Computed values

When the (010) surface of InGaAlSb3 (Imm2) (4.4 Å film) is calculated with DFT (LDA), the IP is 4.94 eV.
We ran DFT (PBEsol) on the (11-20) surface of Ge2Si (P3m1) (7.9 Å film, hydrogen-capped) and found that its IP is 4.51 eV.
We ran HSE06@PBE on the Pb3S2Se(110) surface (No. 139) (d_slab = 9.1 Å) and found that its IP is 4.83 eV.
We ran DFT (PBE) on the (11-20) surface of w-BN (P63mc) (5.1 Å film) and found that its IP is 6.57 eV.
We ran DFT (PBE) on the AlAsGa2Sb2(010) surface (No. 44) (d_slab = 6.4 Å) and found that its IP is 4.73 eV.
When a 2D sheet of Ga2SSe (No. 160) (3L) is calculated with PBE+D3(BJ) (remark: doubtful), the IP is 5.87 eV.
We ran hybrid DFT (HSE06) on Te incorporated on the S sublattice (TeS) in a sheet of germanium monosulfide (GeS) (1 of 16 replaced) and found that its IP is 4.72 eV.
When a 2D sheet of Bi2SeTe2 (No. 166) (1L) is calculated with PBE+D4, the IP is 5.27 eV.